{"compound": "Ba1 O8 Ta5", "space_group": "P4/m, no. 83", "method": "mTASK", "density of states within about 0.4 eV of the Fermi energy [states/eV per atom]": 0.132}
{"compound": "Al1 Cr3 Hf2", "space_group": "R-3m, no. 166", "method": "HSE06", "density of states within about 0.4 eV of the Fermi energy [states/eV per atom]": 0.768}
{"compound": "Al5 Mn3", "space_group": "P4/mmm, no. 123", "method": "SCAN+rVV10", "density of states within about 0.4 eV of the Fermi energy [states/eV per atom]": 0.456, "spin polarization near EF [%]": -38.83, "max. atomic spin moment ms [Bohr magnetons]": 2.770}
{"compound": "Al1 Cu2 Ni1", "space_group": "I4/mmm, no. 139", "method": "LDA", "density of states within about 0.4 eV of the Fermi energy [states/eV per atom]": 0.433}